Computed values

CsAl2SbTe2 in P-4m2 was studied in optB86b-vdW, where its net magnetization equals 0.00 μB/atom.
Within r2SCAN, YZrNi2 (001) in Pmn21 (spin polarization neglected) is found to have a surface formation energy of 1.57 J m⁻².
Within r2SCAN+rVV10, InAsSe3 in Cmc21 is found to have a ρ of 5.72 g/cm3, an energy above the lowest-energy combination of other phases of 4 meV per atom and a cohesive energy of 3.15 eV per atom.
ordered Hg1.5Cd0.5InO5B in Pbam was studied in r2SCAN, where its E_form equals -1.50 eV per atom.
Within r2SCAN, the (010) surface of MgZnAl2As2Te2 in Pmc21 is found to have an ionization energy of 5.36 eV.
Within r2SCAN, Na6CrO4(O2)2 in P21/m is found to have a net magnetization of 0.00 μB/atom.
Within r2SCAN, Hf4C3N in Pm-3m is found to have a V/N of 12.3 Å^3/atom.
Within HSE06, ordered W0.5Mo0.5O3 in P21/c is found to have a calculated band gap of 2.88 eV.
Within r2SCAN+rVV10, Ac2MgTiS6 in P21/c is found to have a net magnetization of 0.00 μB/atom.
Y2W5O2 in I4/mmm was studied in r2SCAN+rVV10, where its compression modulus equals 232 GPa.
Within r2SCAN, La2RuPtAl2 in Pmc21 is found to have a net magnetization of 0.00 μB/atom.
Heusler Ru2TiSi was studied in r2SCAN, where its net magnetization equals 0.00 μB/atom.
The (111) surface of La2Cu2Pb in Cmmm was studied in r2SCAN, where its electron work function equals 3.37 eV.
Ba2In2O5 (barium indate) in Pbam (ion: H, by: interstitial, directions: 3) was studied in a learned potential (on structures that it relaxed and DFT didn't), where its MLFF-predicted migration energy E_m for 3D diffusion of H_i equals 0.95 eV.
Within RPBE, Pd9Te4 in P21/c (remark: on (110)) is found to have a RPBE electric double-layer capacitance of 13.6 μF/cm² and an E_pzc from RPBE of -0.09 V.
La8ScTi3Ru4O24 in P-1 was studied in r2SCAN, where its G-modulus equals 66 GPa and its elastic modulus equals 176 GPa.
Within r2SCAN, the point defect V_O^{×} in Mg3Ni4ScTi8O24 in R-3 (at the O-rich extreme) is found to have a ΔE_f of 5.57 eV.
Y2Pd in I4/mmm was studied in r2SCAN, where its ρ equals 6.23 g/cm3, its energy above the lowest-energy combination of other phases equals 66 meV per atom, its cohesive energy equals 4.67 eV per atom and its total DOS at the Fermi energy equals 0.65 per eV per atom.
Within r2SCAN+U, tetragonal copper chromite in I41/amd is found to have a ρ of 5.40 g/cm3 and an energy above the lowest-energy combination of other phases of 15 meV per atom. As measured, it has a density of 5.4 g/cm³ (tetragonal spinel).
Within r2SCAN, ordered CaHf0.5Ti0.5O3 in P21/c is found to have a V/N of 11.9 Å^3/atom.
Within r2SCAN, UMo6S8 in R-3 is found to have a net magnetization of 0.00 μB/atom.
SbB3O6 in C2 was studied in HSEsol, where its E_form equals -2.27 eV per atom.
The (010) surface of Ca3Sc8ThO16 in Pmn21 was studied in r2SCAN, where its electron work function equals 3.14 eV.
A (001) slab of Cu3O2(O2) in P-1 was studied in r2SCAN+U+rVV10, where its ionization energy equals 6.61 eV.